Computed values

We ran r²SCAN on Al2(CN2)3 [C2/m] and found that its ρ is 2.48 g/cm3, its energy above the lowest-energy combination of other phases is 96 meV per atom and its cohesive energy is 5.84 eV/atom.